YSc2In3Se6 (#12) was studied in r2SCAN+rVV10, where its stiffness matrix element C46 equals 11.2 GPa. Within DFT (r2SCAN), La2MnRh4Ge3 (#115) is found to have a stiffness matrix element C11 of 177 GPa, a stiffness matrix element C12 of 112 GPa, a stiffness matrix element C13 of 112 GPa, a stiffness matrix element C33 of 176 GPa, a stiffness matrix element C44 of 51.4 GPa and a stiffness matrix element C66 of 44.2 GPa. Within r2SCAN+rVV10, ordered Sn2.5Ge0.5Sb2 (#139) is found to have a stiffness matrix element C11 of 95.7 GPa, a stiffness matrix element C12 of 62.5 GPa, a stiffness matrix element C13 of 24.0 GPa, a stiffness matrix element C33 of 141 GPa, a stiffness matrix element C44 of 18.8 GPa and a stiffness matrix element C66 of 61.4 GPa. Within DFT (r2SCAN), orthorhombic CaPbO3 is found to have a stiffness matrix element C44 of 41.6 GPa, a stiffness matrix element C55 of 62.2 GPa and a stiffness matrix element C66 of 65.4 GPa. Mg4MnN4 (#2) was studied in DFT (r2SCAN), where its stiffness matrix element C24 equals 16.8 GPa, its stiffness matrix element C25 equals -4.6 GPa, its stiffness matrix element C26 equals -2.5 GPa, its stiffness matrix element C34 equals -20.3 GPa, its stiffness matrix element C35 equals -13.8 GPa and its stiffness matrix element C36 equals 24.5 GPa. Within DFT (r2SCAN), Ag3AlF6 (#14) is found to have a stiffness matrix element C11 of 75.9 GPa, a stiffness matrix element C12 of 74.2 GPa, a stiffness matrix element C13 of 61.1 GPa, a stiffness matrix element C22 of 96.5 GPa, a stiffness matrix element C23 of 74.7 GPa and a stiffness matrix element C33 of 87.7 GPa. Within DFT (r2SCAN), Mg2RhGeSi (#12) is found to have a stiffness matrix element C11 of 170 GPa, a stiffness matrix element C12 of 62.3 GPa, a stiffness matrix element C13 of 67.0 GPa, a stiffness matrix element C22 of 167 GPa, a stiffness matrix element C23 of 61.3 GPa and a stiffness matrix element C33 of 151 GPa. MgNbPd2 (#123) was studied in DFT (r2SCAN), where its stiffness matrix element C11 equals 261 GPa, its stiffness matrix element C12 equals 69.0 GPa, its stiffness matrix element C13 equals 112 GPa, its stiffness matrix element C33 equals 195 GPa, its stiffness matrix element C44 equals 90.4 GPa and its stiffness matrix element C66 equals 42.8 GPa.